We ran r2SCAN+rVV10 on a top Zn atom (originally bonded to 5 F) carrying 1 NMe3 on ZnF<sub>2</sub> (110) surface (periodic surface cell, 1.65 nm² in area) and found that its Zn Bader charge is 1.46 e, its overall QTAIM (Bader) charge of the ligands is 0.19 e, its outward atomic displacement of Zn is 0.35 Å, its minimum bond length of the Zn atom to the surface is 2.06 Å and its residual coordination number of the Zn atom to the surface is 5.